Calculations on CNH2* dissociation into NH2* and C* on the Si-terminated NiSi2(111) surface with rev-vdW-DF2 (remark: this method missed its lab check) yield an activation energy from the adsorbed reactant of 0.95 eV.
Calculations on an O_{i}-P_{Si} pair in beta-silicon nitride (charge -1, atom: P with 1 O at 1.49 Å and 3 N at 1.66 to 1.69 Å, part of the defect) with r2SCAN yield a ground-state q_Bader(P) of 3.50 e.
With r2SCAN, we obtain for polar orthorhombic (Pca21) Hf0.5Zr0.5O2 with Ce on 6.25% of the cation sites ((001) film at -2% biaxial strain, one quasi-random Hf15Zr15Ce2O64 cell, single domain, axis 1 the long one and 3 along the polarization as counted from fluorite) (remark: not checked against measurements) a piezoelectric tensor element e33 of -0.78 C/m², a piezoelectric tensor element e31 of -0.97 C/m², a piezoelectric tensor element e32 of -1.64 C/m², a piezoelectric tensor element e15 of -0.03 C/m² and a piezoelectric tensor element e24 of 0.82 C/m².
Calculations on interstitial H in amorphous In-Ga-Zn oxide (In:Ga:Zn = 4:1:1) with DD-PBE0 (remark: a learned potential made the glass; not checked against measurements; only 5 of 28 sites gave a value; in r2SCAN it would probably ionise first at most sites; a larger cell would probably lower r2SCAN's barrier at most sites) yield a σ over sites of the lowest single-hop barrier for metal-bonded H to hydroxyl, charge -1 of 0.51 eV.
With r²SCAN+rVV10, we obtain for wurtzite GaN with Sc on 33.3% of the cation sites ((0001) film at +1% biaxial strain, one quasi-random Ga32Sc16N48 cell) (remark: not checked against measurements) an electromechanical coupling factor kt² of 14.6 %.
Calculations on the gas-phase dissociation In(NEtMe)2⁻ → In(NEtMe) + NEtMe⁻ with ωB97M-V//ωB97X-D3(BJ) (remark: not checked against measurements) yield a dissociation energy (T = 0 K) of 2.05 eV.
Calculations on a Ga atom (bonded to 4 O; 3.46 Å from the defect) at an O vacancy (charge +2; the missing O was bonded to 2 In and 1 Zn; nearest metals In at 2.2 Å, Zn at 2.5 Å, Ga at 2.9 Å, In at 3.4 Å and Zn at 3.5 Å) in amorphous InGaZnO4 (cooled at 3 K/ps) with r2SCAN (remark: such values missed their lab check; a learned potential made the glass) yield a gallium-71 quadrupolar coupling C_Q of -17.2 MHz and an electric field gradient asymmetry parameter of 0.32.
Calculations on an O atom (neighbours Zn at 1.96 Å (which has 4 O), In at 2.02 Å (4 O), In at 2.12 Å (5 O)) in amorphous In-Ga-Zn oxide (In:Ga:Zn = 5:1:6) (defect-free, quenched sample 3, 1 eV broadening, energy scale calibrated to ZnO's measured peak) with r²SCAN with half a core hole (remark: such values missed their lab check; a learned potential made the glass) yield an O K-edge XANES peak energy (peak 5 of 5) of 546.2 eV.
With DLPNO-CCSD(T)/CBS//B3LYP-D4 plus ωB97M-V/SMD solvation with no outer waters, we obtain for the aqueous equilibrium [NbO(OH)4(H2O)]⁻ + H4SiO4 ⇌ [NbO(H3SiO4)(OH)3(H2O)]⁻ + H2O (ligand, in any protonation state: silicate) (remark: not checked against measurements, and ωB97M-V/SMD's mean absolute error on binding constants is 8.1 log units) a log10 equilibrium constant (25 °C) of 4.8.
With B2GP-PLYP-D3(BJ)//ωB97X-D3(BJ), we obtain for the gas-phase dissociative electron attachment e⁻ + FeBr(CO)2 → Fe(CO)2⁻ + Br (remark: not checked against measurements; a ground state's spin is unsure; spin-contaminated) a reaction threshold energy from thermochemistry at 0 K of 2.81 eV.
With PBE0-D3(BJ), we obtain for the gas-phase reaction PH2(tBu) → PH3 + Me2C=CH2 an absolute value of the TS imaginary frequency of 947 cm-1, an interatomic distance between carbon and hydrogen in the transition state, for the bond that breaks of 1.283 angstrom, an interatomic distance between phosphorus and carbon in the transition state, for the bond that breaks of 2.736 angstrom and a R_TS(P-H) for bond formation of 1.774 angstrom.
Calculations on HCl adsorbed on bare β-Ga2O3(010) (coverage 0.73 per nm², intact) with r²SCAN+rVV10 (remark: the surface is metastable, as it has a lower form; at best metastable, as a reacted form is lower in r2SCAN+rVV10) yield a surface distortion energy of 0.06 eV, a distortion energy of the adsorbate, E_dist,ads of 0.00 eV, an interaction term of the adsorption energy, with adsorbate and surface in their deformed geometries of -0.45 eV, a ΔE_c,nl on adsorption (nonlocal dispersion term) of -0.14 eV, a ΔZPVE upon adsorption of 0.05 eV and a harmonic wavenumber of the highest-frequency adsorbate mode of 2915 cm-1.